Computed values

K₄HfSe₄ (P4₂/nmc) by r2SCAN+rVV10 -> main component Vzz of the EFG tensor at K -0.90 ×10²¹ V/m², η of the EFG at K 0.91, size of the K NMR quadrupolar coupling CQ 1.31 MHz, max. NQR freq. (K) 0.743 MHz, main component Vzz of the EFG tensor at Hf 0.38 ×10²¹ V/m², η of the EFG at Hf 0.00
ZrCoP (P2₁/m) by r2SCAN -> reflectance at a wavelength of 450 nm 50 %, reflectance at a wavelength of 550 nm 51 %, reflectance at a wavelength of 633 nm 54 %, reflectance at a wavelength of 650 nm 54 %
K₂Sc₂PaSe₆ (C2/m) by r2SCAN+rVV10 -> electron effective mass 1.40 mₑ
TiV₃ (P4/nmm) by r2SCAN -> smallest vanadium–vanadium separation d_min 2.61 Å, distance between the nearest titanium and vanadium atoms 2.78 Å